Simulation summary

r2SCAN+rVV10 gives monoclinic CuKPuSSe2 (P21/m, #11) a Cu–Se nearest-neighbor distance of 2.45 Å, a Pu–S nearest-neighbor distance of 2.74 Å and a K–S nearest-neighbor distance of 3.23 Å. r2SCAN predicts that Ho2CoGa8 (P4/mmm) has a Co–Ga nearest-neighbor distance of 2.45 Å, a shortest Ga–Ga distance of 2.54 Å and a Ho–Ga nearest-neighbor distance of 2.95 Å. r2SCAN predicts that tetragonal Mo2PtTi3 (P4/mmm, #123) has a Ti–Mo nearest-neighbor distance of 2.70 Å and a Ti–Pt nearest-neighbor distance of 2.75 Å. r2SCAN predicts that tetragonal Au3Ba2In4Rh (P-4m2, #115) has an Au–In nearest-neighbor distance of 2.72 Å, a Rh–In nearest-neighbor distance of 2.72 Å and a Ba–Rh nearest-neighbor distance of 3.60 Å. r2SCAN gives orthorhombic CoCr2Mn (Pmmm, #47) a shortest Cr–Cr distance of 2.51 Å and a Mn–Co nearest-neighbor distance of 2.51 Å. r2SCAN+rVV10 gives Cs2RbK2CuSb2 (R-3m) a Cu–Sb nearest-neighbor distance of 2.50 Å, a K–Sb nearest-neighbor distance of 3.53 Å, a Cs–Cu nearest-neighbor distance of 3.61 Å and a Rb–K nearest-neighbor distance of 3.79 Å. r2SCAN gives orthorhombic Ga4IrY (Cmcm, #63) an Ir–Ga nearest-neighbor distance of 2.43 Å, a shortest Ga–Ga distance of 2.65 Å and an Y–Ga nearest-neighbor distance of 2.89 Å. r2SCAN gives naquite (FeSi) a Fe–Si nearest-neighbor distance of 2.27 Å. r2SCAN+U gives orthorhombic CaO10V4 (Pmm2, #25) a V–O nearest-neighbor distance of 1.57 Å and a Ca–O nearest-neighbor distance of 2.33 Å. r2SCAN predicts that trigonal Ba3O9YZr2 (P-3m1, #164) has a Zr–O nearest-neighbor distance of 2.06 Å, an Y–O nearest-neighbor distance of 2.23 Å and a Ba–O nearest-neighbor distance of 3.01 Å. r2SCAN gives Sc13Mg3 (Amm2) a shortest Mg–Mg distance of 3.16 Å and a shortest Sc–Sc distance of 3.21 Å. r2SCAN predicts that orthorhombic Ag4AlLa (Cmmm, #65) has an Ag–Al nearest-neighbor distance of 2.74 Å and a La–Ag nearest-neighbor distance of 3.22 Å. r2SCAN predicts that MgAgAu14 (P4/mmm) has a shortest Au–Au distance of 2.88 Å, a Mg–Au nearest-neighbor distance of 2.89 Å and an Ag–Au nearest-neighbor distance of 2.90 Å. r2SCAN predicts that tetragonal CuF6K2Zn (P4/mmm, #123) has a Cu–F nearest-neighbor distance of 1.97 Å, a Zn–F nearest-neighbor distance of 2.02 Å and a K–F nearest-neighbor distance of 2.82 Å. r2SCAN+rVV10 gives monoclinic AsAuLa4Se2 (P2/m, #10) a La–As nearest-neighbor distance of 3.04 Å, a La–Se nearest-neighbor distance of 3.06 Å and a La–Au nearest-neighbor distance of 3.07 Å. r2SCAN gives rhombohedral CoFeSb2Ti2 (R3m, #160) a Co–Sb nearest-neighbor distance of 2.54 Å, a Ti–Co nearest-neighbor distance of 2.55 Å and a Ti–Fe nearest-neighbor distance of 2.56 Å. r2SCAN+rVV10 predicts that C8H4N8 (P21) has a C–H nearest-neighbor distance of 1.08 Å, a shortest N–N distance of 1.12 Å, a C–N nearest-neighbor distance of 1.31 Å and a shortest C–C distance of 1.38 Å. r2SCAN gives tetragonal Mn2Ni (I41/amd, #141) a shortest Mn–Mn distance of 2.52 Å and a Mn–Ni nearest-neighbor distance of 2.57 Å. r2SCAN+rVV10 gives hexagonal MnTe2Y6 (P-62m, #189) an Y–Mn nearest-neighbor distance of 2.89 Å and an Y–Te nearest-neighbor distance of 3.20 Å. r2SCAN gives tetragonal As5Ca2Cu6 (I4/mmm, #139) a Cu–As nearest-neighbor distance of 2.45 Å and a Ca–As nearest-neighbor distance of 3.15 Å. r2SCAN+U predicts that orthorhombic F5FeLi2 (Cmcm, #63) has a Li–F nearest-neighbor distance of 1.88 Å and a Fe–F nearest-neighbor distance of 1.89 Å. r2SCAN gives orthorhombic Al5AsRu6 (Immm, #71) a Ru–As nearest-neighbor distance of 2.53 Å and a Ru–Al nearest-neighbor distance of 2.55 Å. r2SCAN+U gives W2(PO4)3 (R-3) a P–O nearest-neighbor distance of 1.52 Å and a W–O nearest-neighbor distance of 1.94 Å. r2SCAN predicts that orthorhombic Ag3CaIn3Y2 (Amm2, #38) has an Ag–In nearest-neighbor distance of 2.85 Å, an Y–Ag nearest-neighbor distance of 3.09 Å and a Ca–Ag nearest-neighbor distance of 3.11 Å. r2SCAN predicts that orthorhombic N2SnSr2 (Cmce, #64) has a Sn–N nearest-neighbor distance of 2.07 Å and a Sr–N nearest-neighbor distance of 2.56 Å. r2SCAN+rVV10 predicts that rhombohedral PtTe (R-3m, #166) has a Pt–Te nearest-neighbor distance of 2.60 Å. r2SCAN predicts that tetragonal Ga3La2Pt4Sb (P-4m2, #115) has a Pt–Ga nearest-neighbor distance of 2.49 Å, a Pt–Sb nearest-neighbor distance of 2.63 Å and a La–Pt nearest-neighbor distance of 3.33 Å. r2SCAN+rVV10 predicts that monoclinic Ag2Cd3Cl8 (C2/m, #12) has an Ag–Cl nearest-neighbor distance of 2.51 Å and a Cd–Cl nearest-neighbor distance of 2.59 Å. r2SCAN gives monoclinic C3Sc4V2Zn3 (C2/c, #15) a V–C nearest-neighbor distance of 1.97 Å, a Sc–C nearest-neighbor distance of 2.30 Å and a shortest Zn–Zn distance of 2.46 Å. r2SCAN predicts that tetragonal Au6MgPd2 (P42/mnm, #136) has a Pd–Au nearest-neighbor distance of 2.82 Å, a Mg–Pd nearest-neighbor distance of 2.83 Å and a Mg–Au nearest-neighbor distance of 2.84 Å. r2SCAN+rVV10 gives monoclinic C9H13NO3 (P21, #4) a H–O nearest-neighbor distance of 0.98 Å, a H–N nearest-neighbor distance of 1.05 Å, a C–H nearest-neighbor distance of 1.08 Å, a C–O nearest-neighbor distance of 1.34 Å and a shortest C–C distance of 1.39 Å. r2SCAN gives Sc2PdAl (P4/mmm) a Sc–Al nearest-neighbor distance of 2.89 Å and a Sc–Pd nearest-neighbor distance of 2.89 Å.